* gaseous nBu, name: butyl radical: ωB97X-D3(BJ) lowest sum of Hirshfeld atomic charges over one CH2 group -0.01 e, highest Hirshfeld charge on any CH2 group 0.01 e, stockholder (Hirshfeld) charge on the CH3 group 0.00 e, lowest Hirshfeld group spin population ρs(CH2) 0.01, max. Hirshfeld spin population per CH2 group 0.85, Hirshfeld spin on the CH3 unit 0.00